First-principles data

[rVV10] D019 YAl3 in P6_3/mmc (remark: doubtful): average DOS within approximately ±0.2 eV of the Fermi level = 0.316 states/eV per atom
[MS1] hexagonal SrMgZn4 intermetallic in P6/mmm: average DOS within approximately ±0.2 eV of the Fermi level = 0.371 states/eV per atom